Calculated properties

a (100)-oriented PtNiGe2 surface [Pmn2_1] (3.6 Å thin film) was studied in optB86b-vdW, where its near-Fermi-level density of states (DOS, window half-width ≈ 0.2 eV) equals 0.418 states/eV per atom.

a (11-20)-oriented Li2Si surface [R-3m] (6.5 Å thin film) was studied in PBEsol, where its near-Fermi-level density of states (DOS, window half-width ≈ 0.2 eV) equals 0.247 states/eV per atom.

Within PBE, a (001)-oriented Pd surface (3.9 Å thin film) is found to have a near-Fermi-level density of states (DOS, window half-width ≈ 0.2 eV) of 2.073 states/eV per atom.

a (100)-oriented RhAuPb4 surface [I422] (7.1 Å thin film) was studied in PBE, where its near-Fermi-level density of states (DOS, window half-width ≈ 0.2 eV) equals 0.546 states/eV per atom.

Within PBE, AuTl2 [I4/mcm] is found to have a near-Fermi-level density of states (DOS, window half-width ≈ 0.2 eV) of 0.391 states/eV per atom.

The (110) surface of TiTaSi4 [F222] (6.3 Å film) was studied in PBE, where its near-Fermi-level density of states (DOS, window half-width ≈ 0.2 eV) equals 0.666 states/eV per atom.

Within LDA, the (010) surface of Al2InGaTe3Se [Immm] (11.7 Å film) is found to have a near-Fermi-level density of states (DOS, window half-width ≈ 0.2 eV) of 0.422 states/eV per atom.

Within r²SCAN, the (100) surface of Ru3Pt [Imm2] (5.4 Å film) is found to have a near-Fermi-level density of states (DOS, window half-width ≈ 0.2 eV) of 1.411 states/eV per atom.

hexagonal NbB2 was studied in PBEsol, where its near-Fermi-level density of states (DOS, window half-width ≈ 0.2 eV) equals 0.330 states/eV per atom and its ⟨vF⟩ equals 8.351 10⁵ m/s.

a (110)-oriented MnFePdSi surface [F-43m] (4.1 Å thin film) was studied in PBEsol, where its near-Fermi-level density of states (DOS, window half-width ≈ 0.2 eV) equals 0.857 states/eV per atom, its spin polarisation in the vicinity of the Fermi level equals -11.03 % and its maximum spin magnetic moment on a single atom equals 3.448 Bohr magnetons.

The (0001) surface of corundum V2O3 [R-3c] (4.7 Å film) was studied in PBEsol, where its near-Fermi-level density of states (DOS, window half-width ≈ 0.2 eV) equals 0.728 states/eV per atom, its spin polarisation in the vicinity of the Fermi level equals 64.72 % and its maximum spin magnetic moment on a single atom equals 1.888 Bohr magnetons.

Within r²SCAN, the (0001) surface of LuAl3 [P63/mmc] (9.2 Å film) is found to have a near-Fermi-level density of states (DOS, window half-width ≈ 0.2 eV) of 0.611 states/eV per atom.